First-principles data

We ran DFT (PBEsol) on the (001) surface of CaPtGe (P213) (6.4 Å film) and found that its WF is 3.9 eV.

We ran r2SCAN+SOC on the (10-10) surface of Sc4RhInGa2 (R-3m) (6.8 Å film) and found that its WF is 3.6 eV.

When the (100) tetragonal YPdBC surface (P4/nmm) (9.3 Å film) is calculated with DFT (PBEsol), the WF is 3.8 eV.

We ran r2SCAN meta-GGA on a (110) film of Cs2TcBr6 (about 11 Å thick (on the ordered crystal's own axes), with I for the outermost Br) and found that its WF is 5.4 eV.

We ran DFT (PBEsol) on the (110) monoclinic FeCr2Se4 surface (C2/m) (17.0 Å film) and found that its WF is 4.8 eV.

When the (10-11) surface of Hf5N4 (R-3m) (11.0 Å film) is calculated with r2SCAN meta-GGA, the WF is 3.9 eV.

When the (010) surface of V2Ti2O7 (C2/m) (12.8 Å film) is calculated with r2SCAN+D3(BJ)-ATM, the WF is 4.7 eV.

We ran DFT (PBEsol) on a (100) slab of Y2RhNiAl (about 8 Å thick (on the ordered crystal's own axes), with Ga for the outermost Al) and found that its WF is 3.5 eV.

When the (11-20) trigonal Ca3Zn2Ga surface (P-3m1) (7.7 Å film) is calculated with BEEF-vdW, the WF is 3.4 eV.

We ran r2SCAN+SOC on the (010) monoclinic Sc3In2Se6 surface (C2/m) (5.8 Å film) and found that its WF is 5.1 eV.

We ran BLYP on the (100) tetragonal CaRuSn surface (P4/nmm) (9.0 Å film) and found that its WF is 3.3 eV.

When the (001) tetragonal Pt4Cu5 surface (I4/mmm) (7.6 Å film) is calculated with r2SCAN+SOC, the WF is 5.2 eV.

We ran DFT-LDA on the (11-20) hexagonal Hf2CSi surface (P6_3/mmc) (4.9 Å film) and found that its WF is 3.2 eV.

We ran DFT (PBEsol) on the (11-20) surface of BaSrPt (P3m1) (4.4 Å film) (remark: doubtful: this method may have relaxed the cell to another structure than the given one) and found that its WF is 2.3 eV.

When the (110) tetragonal Pt4AuCu surface (P4/mmm) (3.9 Å film) is calculated with r2SCAN meta-GGA, the WF is 5.6 eV.

We ran HISS+SOC on the (010) surface of Y3CoTe (P21/m) (5.8 Å film) and found that its WF is 2.8 eV.